Simulation summary

Al7PAs6 (No. 146)
functional: GFN1-xTB (tight binding)
minimum optical phonon frequency ω_min at the Γ point (imaginary modes negative): 76.50 cm⁻¹

cubic antiperovskite Na3OCl, +2% biaxial strain parallel to (001), zero out-of-plane strain
functional: DFT-r2SCAN
minimum optical phonon frequency ω_min at the Γ point (imaginary modes negative): 60.43 cm⁻¹
mean high-frequency relative permittivity: 2.650
directionally averaged long-wavelength refractive index: 1.628
linear birefringence (e-ray index minus o-ray index): -0.005

HgZnSTe (R3m), at 2 GPa
functional: Stillinger-Weber (force field)
minimum optical phonon frequency ω_min at the Γ point (imaginary modes negative): 60.09 cm⁻¹

Tl2MoO6 (No. 162), at the lattice parameters of In2MoO6
functional: DFT-PBEsol
minimum optical phonon frequency ω_min at the Γ point (imaginary modes negative): -51.88 cm⁻¹
mean high-frequency relative permittivity: 8.816
directionally averaged long-wavelength refractive index: 2.969